- Pt$_{2}$Sr (space group P6/mmm), (0001) facet: PBE work function φ 1.9 eV
- BeZnSe$_{2}$ (space group Pna2$_{1}$), lithium atom occupying a beryllium lattice site (Li$_{Be}$): a hydrogen-like model (on r²SCAN+rVV10's band mass) dopant acceptor level above the valence band maximum 0.10 eV, deepest defect energy level (above the VBM or below the CBM, whichever is closer) 0.10 eV
- BeSiAs$_{2}$ (space group Pmc2$_{1}$): HSE06 calculated minimum vertical gap between the valence and conduction bands 1.54 eV
- liberite (BeLi$_{2}$SiO$_{4}$): DD-r²SCANH calculated band gap E$_{g}$ 10.4 eV